Calculated properties

Crystal & Symmetry & Case & Method & Remark & Result \\
\hline
pyridine adsorbed on α-cristobalite SiO2(101) with 4.9 Si-CH3 per nm² & - & molecular adsorption, coverage 0.61 nm⁻² & r²SCAN+rVV10 & - & net QTAIM charge of the adsorbate 0.01 e; vacuum energy level shift on adsorption -0.24 eV \\
ferroelectric orthorhombic (Pca2_1) Hf$_{0.5}$Zr$_{0.5}$O$_{2}$ (001) film sandwiched between short-circuited VO$_{2}$-terminated SrVO$_{3}$(001) electrodes & - & 8 cation planes thick, ordered alloy, cubic perovskite SrVO3 strained to fit the film, abrupt single-domain model, polarization counted from cubic fluorite & LDA on r²SCAN+rVV10 geometries & the same calculation in r2SCAN+rVV10 missed its lab check; the electrode is strained by up to 6.8%; an electrode reconstructed; sensitive to spin; includes any change in the interface's bonding & switching-induced shift of the electron injection barrier (P away from minus toward the electrode) -0.06 eV \\
reaction PtCl2(CO)2* + Si* → PtCl(CO)2* + SiCl* on Si-terminated PtSi(011) (axes b < a < c) & - & - & harmonic transition-state theory on r²SCAN+rVV10//rev-vdW-DF2 & the same calculation in rev-vdW-DF2 missed its lab check on barriers; a pose with a barely broken bond is lower; the saddle has no imaginary mode on a rigid slab & log10 of the forward rate coefficient in s⁻¹ per surface site at 200 °C, for unit coverages of the reactants 10.6; log10 of the forward rate coefficient in s⁻¹ per surface site at 300 °C, for unit coverages of the reactants 10.6; log10 of the forward rate coefficient in s⁻¹ per surface site at 400 °C, for unit coverages of the reactants 10.7 \\
gas-phase reaction [Sr(OMe)2]2 → 2 Sr(OMe)2 & - & - & ωB97M(2)//PBE0-D3(BJ) & not checked against measurements & Δ$_{diss}$H(298 K) 235.9 kJ/mol \\
Ga- and Nb-codoped o-Hf$_{0.5}$Zr$_{0.5}$O$_{2}$ (Pca2₁), Ga at 12.5% and Nb at 12.5% of the cation sublattice & - & zero stress, single Hf$_{12}$Zr$_{12}$Ga$_{4}$Nb$_{4}$O$_{64}$ SQS, single domain, axis 1 ∥ long axis, axis 3 ∥ P (fluorite reference) & r²SCAN+rVV10 & functionals disagree widely & e33^clamped-ion 0.59 C/m²; e33 (internal-strain contribution) -2.69 C/m² \\
perovskite SrHfO3 with 2 Ta for Hf and 1 Sr vacancy in 8 formula units & - & lowest arrangement found, stress-free, space group P1, pseudocubic axes a ≤ b ≤ c, single domain at 0 K and fixed strain & r²SCAN+rVV10 with PBEsol's Born charges and ε∞ & this method missed its lab check; the cell is polar, so this may be a frozen ferroelectric's response & lowest principal static dielectric constant 30.2; principal static dielectric constant ε$_{2}$ (ε$_{1}$ ≤ ε$_{2}$ ≤ ε$_{3}$) 33.8; max. principal static k-value 38.4 \\
Ru1 Sb1 & Pnma & - & RPBE & not checked against measurements & ρ₀λ product along a (constant mean free path approximation) 15.9 ×10⁻¹⁶ Ω m²; (ρ₀λ)_b, constant mean free path 9.13 ×10⁻¹⁶ Ω m²; c-axis ρ₀λ figure of merit in the constant-mean-free-path approximation 14.1 ×10⁻¹⁶ Ω m²; ρλ averaged over directions at constant λ 12.3 ×10⁻¹⁶ Ω m² \\
NiCl$_{2}$(10$\bar{1}$4) surface & - & reaction Ni(CF3COO)* + Cl* → Ni vacancy + NiCl(CF3COO)(g) at a top Ni atom (originally bonded to 5 Cl), simulation cell with a 1.44 nm² cross-section parallel to the surface & RPBE//r²SCAN+rVV10 & not checked against measurements & energy cost of releasing the etch product from the surface into the gas phase 1.11 eV \\